Simulation summary

| formula | system | functional | remark | result |
|---|---|---|---|---|
| reaction NiCp(NO)* → Ni(NO)* + (Cp)* on Ni/Si-terminated NiSi(111) precovered with 2.6 N(CH3)2 per nm² | 1.16 nm² of surface per periodic cell | harmonic transition-state theory on r²SCAN+rVV10//rev-vdW-DF2 | the same calculation in rev-vdW-DF2 missed its lab check on clean surfaces' barriers; the layer rearranges into a higher form than its reference, and a lower one may exist; an adsorbed state may be short-lived; the path may rise further; only an estimate, as no saddle converged; may be too fast, as any rise to the separated fragments isn't counted | log10 of the forward rate constant in s⁻¹ (200 °C) -5.4; log10 of the forward rate constant in s⁻¹ (300 °C) -2.3; log10 of the forward rate constant in s⁻¹ (400 °C) -0.1 |
| C<sub>2</sub>H<sub>5</sub>* → CH<sub>3</sub>CH* + H* on Rh(100) | - | harmonic transition-state theory on rev-vdW-DF2 | this method missed its lab check on barriers | log10 of the forward rate constant in s⁻¹ (200 °C) 11.1; log10 of the forward rate constant in s⁻¹ (300 °C) 11.5; log10 of the forward rate constant in s⁻¹ (400 °C) 11.7; log10 of the backward rate constant in s⁻¹ (300 °C, per site at unit coverages) 7.4 |